YPdIn4 (Cmcm) / r²SCAN / imaginary part of the dielectric constant due to interband transitions at 3 eV 14 / imaginary part of the dielectric constant due to interband transitions at 5 eV 5.5
SmScGe (I4/mmm, tetragonal) / r²SCAN / imaginary part of the dielectric constant due to interband transitions at 3 eV 11 / imaginary part of the dielectric constant due to interband transitions at 5 eV 9.8
BaSn2 (P6_3/mmc, hexagonal) / r²SCAN / imaginary part of the dielectric constant due to interband transitions at 0.5 eV 16 / imaginary part of the dielectric constant due to interband transitions at 0.75 eV 13 / imaginary part of the dielectric constant due to interband transitions at 1 eV 13 / imaginary part of the dielectric constant due to interband transitions at 1.25 eV 13 / imaginary part of the dielectric constant due to interband transitions at 1.5 eV 16 / imaginary part of the dielectric constant due to interband transitions at 2 eV 19
Y4InC2S (P-6m2, hexagonal) / r²SCAN / imaginary part of the dielectric constant due to interband transitions at 0.5 eV 3.9 / imaginary part of the dielectric constant due to interband transitions at 0.75 eV 8.8 / imaginary part of the dielectric constant due to interband transitions at 1 eV 15 / imaginary part of the dielectric constant due to interband transitions at 1.25 eV 15 / imaginary part of the dielectric constant due to interband transitions at 1.5 eV 12 / imaginary part of the dielectric constant due to interband transitions at 2 eV 8.9
NiIrGe2 (Pmn2_1, orthorhombic) / r²SCAN / imaginary part of the dielectric constant due to interband transitions at 3 eV 16 / imaginary part of the dielectric constant due to interband transitions at 5 eV 13
La3AuN (P4/mbm, tetragonal) / r2SCAN+rVV10 / imaginary part of the dielectric constant due to interband transitions at 3 eV 6.0 / imaginary part of the dielectric constant due to interband transitions at 5 eV 7.0
Ho2OsB6 (Pbam, orthorhombic) / r²SCAN / imaginary part of the dielectric constant due to interband transitions at 0.5 eV 16 / imaginary part of the dielectric constant due to interband transitions at 0.75 eV 11 / imaginary part of the dielectric constant due to interband transitions at 1 eV 10 / imaginary part of the dielectric constant due to interband transitions at 1.25 eV 11 / imaginary part of the dielectric constant due to interband transitions at 1.5 eV 13 / imaginary part of the dielectric constant due to interband transitions at 2 eV 14
Y2PdPt3Ga4 (P-4m2, tetragonal) / r²SCAN / imaginary part of the dielectric constant due to interband transitions at 3 eV 7.8 / imaginary part of the dielectric constant due to interband transitions at 5 eV 6.9